Simulation summary

crystal, space group, theory, compression modulus [GPa]
ErHgPd, "P-62m, hexagonal", DFT-r2SCAN, 101